formula & symmetry & case & functional & calculated band gap [eV] & measured \\
\hline
HfZr₆In & Cmmm, orthorhombic & P4/mmm ordered phase & HSE06 hybrid DFT & 0.00 & - \\
hcp Cu & P63/mmc & - & optB88-vdW & 0.00 & Cu (Fm-3m): band gap 0 eV (a metal, no gap) \\